First-principles data

Formula & Case & Theory & Remark & ¹⁷O quadrupole coupling constant (C_Q) [MHz] & Quadrupolar asymmetry \\
\hline
amorphous InGaZnO4 of low density (5.53 g/cm³) & O atom (bonded to 2 In and 2 Zn; 2.58 Å from the defect) at an O vacancy holding two H (charge 0; as two H on metals; the missing O was bonded to 2 In, 1 Ga and 1 Zn; nearest metals Ga at 1.7 Å, Zn at 2.1 Å, In at 2.5 Å, In at 2.8 Å and Ga at 2.9 Å) & r2SCAN & such values missed their lab check; a learned potential made the glass & -1.83 & 0.66 \\